Ag₄GeSb₃Te₈ (R3̄m), neutral germanium antisite on the tellurium site (next to 3 Ag and 3 Sb), 32-atom simulation cell | HISS | density of states within about 0.4 eV of the Fermi level: 0.266 states/eV per atom
SrRuO3 (I4/mcm), Al substituting for Ru, 12.5% Al | rMS-RPBEl | density of states within about 0.4 eV of the Fermi level: 0.293 states/eV per atom | spin polarisation near the Fermi level: -28.98 % | net spin moment of the cell: 14.86 μB | largest spin moment on one atom: 1.525 μB
Pt₂AgCuAl₄ (Pmm2) | GGA-PBEsol | density of states within about 0.4 eV of the Fermi level: 0.266 states/eV per atom
ordered Ba₀.₂₅Ca₀.₇₅Al₂ (Cm), indium dopant on an aluminum site (site 2 of 4), site fraction 1/24 | HSE | density of states within about 0.4 eV of the Fermi level: 0.432 states/eV per atom